DFT results

SevenNet-0 (machine-learned potential) gives trigonal lithium copper mercury antimonide Li2CuHgSb2 in P3m1 (1 + 1 superlattice) an arithmetic mean of the Voigt and Reuss shear moduli of 9.89 GPa, an aggregate Young's modulus Y (VRH) of 27.91 GPa and a highest phonon frequency at q = 0 for the cell used in the calculation of 258.0 1/cm.
PBEsol gives cubic strontium hydride SrH2 in Fm-3m an arithmetic mean of the Voigt and Reuss shear moduli of 25.64 GPa, an aggregate Young's modulus Y (VRH) of 62.80 GPa, a C11 of 72.14 GPa, a C12 of 20.94 GPa, a C44 of 25.67 GPa and a ν_VRH of 0.225.
PET-OMAD-S (machine-learned potential) gives orthorhombic InGaPAs in Pmm2 (1 + 1 superlattice) an arithmetic mean of the Voigt and Reuss shear moduli of 32.02 GPa, an aggregate Young's modulus Y (VRH) of 82.35 GPa, a ν_VRH of 0.286, a Vickers hardness (empirical model) of 4.834 GPa, a longitudinal wave speed c_L in a polycrystal of 4.611 km/s and a shear sound speed (polycrystalline) of 2.524 km/s.
PBEsol predicts that SnGeSi4 in Pmma (2 + 2 superlattice) (remark: doubtful) has an arithmetic mean of the Voigt and Reuss shear moduli of 48.80 GPa, an aggregate Young's modulus Y (VRH) of 121.0 GPa, a ν_VRH of 0.239, a Vickers hardness (empirical model) of 7.368 GPa, a longitudinal wave speed c_L in a polycrystal of 6.182 km/s and a shear sound speed (polycrystalline) of 3.619 km/s.
MACE-MPA-0 (machine-learned potential) predicts that rhombohedral CoNiSi2Ge2 in R-3m (2 + 2 superlattice) has an arithmetic mean of the Voigt and Reuss shear moduli of 48.97 GPa, an aggregate Young's modulus Y (VRH) of 132.1 GPa, a C11 of 220.6 GPa, a C12 of 111.0 GPa, a C13 of 111.5 GPa and a C33 of 203.6 GPa.
EAM (force field) predicts that tetragonal Fe-Pd-Pt compound FePdPt2 in P4/mmm has an arithmetic mean of the Voigt and Reuss shear moduli of 73.90 GPa, an aggregate Young's modulus Y (VRH) of 202.5 GPa, a C11 of 319.7 GPa, a C12 of 226.3 GPa, a C13 of 230.0 GPa and a C33 of 331.0 GPa.
MACE-MPA-0 (machine-learned potential) predicts that monoclinic Al3Ga3P4As2 in Cm (1 + 1 superlattice) has an arithmetic mean of the Voigt and Reuss shear moduli of 40.04 GPa, an aggregate Young's modulus Y (VRH) of 103.7 GPa, a highest phonon frequency at q = 0 for the cell used in the calculation of 407.4 1/cm, a ν_VRH of 0.295, a Vickers hardness (empirical model) of 6.045 GPa and a longitudinal wave speed c_L in a polycrystal of 6.208 km/s.
PET-OMAD-S (machine-learned potential) predicts that B2 RbCl has an arithmetic mean of the Voigt and Reuss shear moduli of 11.35 GPa, an aggregate Young's modulus Y (VRH) of 28.57 GPa, a C11 of 43.28 GPa, a C12 of 7.98 GPa, a C44 of 8.38 GPa and a ν_VRH of 0.259. Measurements on RbCl (Fm-3m) find a Young's modulus of 19 GPa (polycrystal, 298 K). Measurements on RbCl (NaCl structure, Fm-3m) find a Poisson's ratio of 0.298 (polycrystal, 298 K, Voigt-Reuss-Hill average of single-crystal constants, from single-crystal elastic constants). Measurements on RbCl (rock salt, Fm-3m) find a shear modulus of 7.63 GPa (295 K, Hill average from single-crystal stiffnesses, ultrasonic pulse).